With PET-OMat-S (machine-learned potential), we obtain for F6NaRu [R-3, No. 148] (+1% biaxial strain in the (0001) plane) (remark: doubtful: it relaxed to a cell whose proportions differ from the given one's by over 8%) an energy relative to the unstrained cell of 0.025 meV/atom and a mean in-plane stress, positive in tension of 0.057 GPa.

Calculations on B2S2Te9 [C2, No. 5] with r2SCAN+D3(BJ) yield a lowest optical phonon at the zone centre (negative if imaginary) of 25.81 cm⁻¹.